Calculated properties

| formula | symmetry | functional | volume [Å³ per atom] |
|---|---|---|---|
| Cu2InGaO4 | P2/m, no. 10 | DFT-LDA | 11.9 |
| HfTiLi | P4/nmm | DFT (PBEsol) | 18.9 |
| RbCl2 | I4/mmm | PET-OMat-S+D3(BJ) (machine-learned potential) | 34.1 |
| Sr2LuAsO6 | C2/m, no. 12 | DFT (PBEsol) | 12.5 |